| Formula | Space group | Functional | Result |
|---|---|---|---|
| PdS2Se2 | #2 | DFT-r2SCAN | states at the Fermi level per eV per atom of its element (Pd 4d) 0.49; states at the Fermi level per eV per atom of its element (Se 4p) 0.39; states at the Fermi level per eV per atom of its element (S 3p) 0.43 |
| Au2BiIn | #6 | DFT-r2SCAN | states at the Fermi level per eV per atom of its element (Au 5d) 0.087; states at the Fermi level per eV per atom of its element (In 5s) 0.13; states at the Fermi level per eV per atom of its element (In 5p) 0.37; states at the Fermi level per eV per atom of its element (Bi 6s) 0.033; states at the Fermi level per eV per atom of its element (Bi 6p) 0.56 |
| AgCuF6Ge | #163 | DFT-r2SCAN | states at the Fermi level per eV per atom of its element (Ag 4d) 0.001; states at the Fermi level per eV per atom of its element (Cu 3d) 0.82; states at the Fermi level per eV per atom of its element (Ge 4s) 0.00; states at the Fermi level per eV per atom of its element (Ge 4p) 0.002; states at the Fermi level per eV per atom of its element (F 2p) 0.007 |
| In2GeTe4 | I-42m | r²SCAN+rVV10 | states at the Fermi level per eV per atom of its element (In 5s) 0.003; states at the Fermi level per eV per atom of its element (In 5p) 0.005; states at the Fermi level per eV per atom of its element (Ge 4s) 0.033; states at the Fermi level per eV per atom of its element (Ge 4p) 0.003; states at the Fermi level per eV per atom of its element (Te 5s) 0.001; states at the Fermi level per eV per atom of its element (Te 5p) 0.039 |